Computed values

Compound & Space group & Theory & Magnetic moment per atom [μB/atom] \\
\hline
trigonal VWS₂Te₂ & P3m1 & rVV10 & 0.13 \\